DFT results

| crystal | system | functional | remark | result |
|---|---|---|---|---|
| Br-substituted hydroxylated α-Al2O3(0001), initially 15.3 bridging OH per nm², with 5.1 per nm² of them replaced by Br | removal of one surface atom as AlBr3(g), 1.37 nm² slab cell | rev-vdW-DF2//r2SCAN+rVV10 | not checked against measurements; a rebuilt layer, which a real surface needn't reach; an upper bound | E_rem, lowest value among the sites found, any ligands sourced from the surface 2.30 eV |
| bare C54-TiSi2(001) | surface Ti atom (bonded to 8 Si, and to Cl and Mo of the adsorbate; level with the adsorbate-free surface's top heavy atom; one of 2 alike) beside reacted MoCl5 (split into Cl3Mo (on Si and Ti) and 2 × Cl (on Ti)), coverage 0.64 per nm² | r2SCAN on r2SCAN+rVV10 geometries | the thin slab distorts; the surface is metastable, as it has a lower form; may be in another magnetic state; other products may be lower; may include a change of magnetic state | q_Bader(Ti) with the core hole (hole charge included) 0.97 e; spin moment on the titanium atom in the core-hole final state -2.00 μ_B |
| C-type yttrium oxide | Ca_Y–Ge_Y center, charge +1, spin 1/2, on the Y site with 6 O at a mean 2.28 Å and the Y site with 6 O at a mean 2.28 Å, about C1 symmetry, nucleus: Ge with 4 O at 1.79 to 1.82 Å, part of the defect, 2.93 Å from the atom with the most spin | PBEsol on HSE06 geometries | the isotropic part lacks core polarization | a_iso(⁷³Ge) 2.36 MHz; anisotropic ⁷³Ge hyperfine coupling constant b (A∥ = a + 2b) 0.06 MHz |
| H2(ads) → 2 H(ads) on Mo(321) with 6.3 preadsorbed I atoms per nm² | slab cell with a surface area of 1.11 nm² | rev-vdW-DF2 | this method missed its lab check on clean surfaces' barriers; getting through the layer probably has a higher barrier; the saddle is mainly another motion than the bond's breaking; it binds differently on the clean surface | ΔEa,app (covered − clean), with gas-phase reference states 0.41 eV |
| 7-cation-layer α-Al2O3(0001) slab (corundum, R-3c) in vacuum | hkl for a, b, c = 4.8, 4.8, 13.0 Å, (2×2) lateral supercell, no adsorbates, 2 Ca_Al and 1 V_O in each 78 Å² surface cell, dopants in the first subsurface cation layer | PBEsol on r2SCAN+rVV10 geometries | the same calculation in r2SCAN+rVV10 missed its lab check; includes a lasting rearrangement of the host with the dopants in the middle | E_seg of Ca from mid-film, negative = favorable -0.746 eV per Ca |
| interstitial H atom near the interface of a GeO2 layer on Ge(111) | host a-GeO2, depth from interface 1: 2.2 Å, bonded neighbors: 1 O at q = +1, 1 O at q = -1 | r2SCAN meta-GGA | one site in one model; shallow levels aren't counted | stable charge q for EV ≤ EF ≤ EC of Ge 1 e |
| a-InGaO (In:Ga = 1:2) | Ga atom (bonded to 5 O; 3.14 Å from the defect) at interstitial H (charge -1; as H on metal; nearest metals Ga at 1.5 Å, Ga at 2.5 Å, Ga at 3.0 Å, Ga at 3.1 Å and Ga at 3.3 Å) | HSE06 on r2SCAN geometries | such values missed their lab check; a learned potential made the glass; usually not the lowest form at this charge | gallium-71 quadrupolar coupling C_Q -13.9 MHz |
| freestanding (-111)-oriented monoclinic ZrO2 (P21/c) thin film with a thickness of 6 cation layers | 2 Zr of the second cation layer replaced by Nd, with 1 O vacancy, per 44 Å² cell, no adsorbates | r2SCAN+rVV10 | not checked against measurements; includes a move of the O vacancy to the surface; the k-mesh can miss a band edge; 4f levels left out | ionisation energy at the face closer to the dopants 6.68 eV; ionisation energy of the far face 6.84 eV; E_vac − E_CBM at the surface near the dopants 2.67 eV; electron affinity χ on the far side of the film 2.83 eV; calculated bandgap energy (counting any surface states) 4.00 eV |
| amorphous In-Ga-Zn-O (In:Ga:Zn = 2:3:1) | O atom (neighbours Ga at 1.85 Å (which has 4 O), In at 2.09 Å (5 O), In at 2.14 Å (4 O); 2.57 Å from the defect) at an O vacancy (charge +2; the missing O was bonded to 3 In; nearest metals In at 2.2 Å, In at 2.4 Å, In at 2.7 Å, Ga at 2.8 Å and Zn at 3.3 Å) | r2SCAN meta-GGA | not checked against measurements; a learned potential made the glass; without the cell's charged background, about 0.2 eV higher per unit of positive charge; with the core hole its sign may differ | initial-state ΔBE(O 1s) vs. the O mean in the defect-free film 0.42 eV; initial-state O 1s core-level binding energy shift relative to the same atom in the defect-free structure 0.77 eV |
| Rh(acac)3(ads) → Rh(CH3C(O)CHC(CH2)O)(acac)2(ads) + H(ads) on CH3-precovered Rh(211) (0.6 CH3/nm²) | 1.78 nm² cell, acac: acetylacetonate | harmonic transition-state theory on RPBE//rev-vdW-DF2 | may be too fast, as any rise to the separated fragments isn't counted | log10 of the forward rate constant in s⁻¹ at 200 °C -0.4; log10 of the forward rate constant in s⁻¹ at 300 °C 1.6; log10 of the forward rate constant in s⁻¹ at 400 °C 3.1 |
| non-polar orthorhombic (Pbcn) Hf0.5Zr0.5O2 with Se on 6.25% of the anion sites | stress-free, one quasi-random Hf16Zr16O60Se4 cell | DFT-LDA | not checked against measurements | shortest pseudocubic lattice parameter 5.044 angstrom; intermediate-length cell edge in the pseudocubic setting 5.200 angstrom; largest pseudocubic lattice parameter 5.563 angstrom |
| amorphous In-Ga-Zn-O (In:Ga:Zn = 1:4:1) | Zn atom (bonded to 4 O; to 5 O without the defect; 3.63 Å from the defect) at an O vacancy holding two H (charge +2; as one H on metal and a hydroxyl; the missing O was bonded to 3 Ga; nearest metals Ga at 1.5 Å, Zn at 2.9 Å, Ga at 3.0 Å, Ga at 3.0 Å and Ga at 3.0 Å) | HSE06 on r2SCAN geometries | such values missed their lab check; a learned potential made the glass; includes a lasting rearrangement of the glass | C_Q(⁶⁷Zn) -20.5 MHz |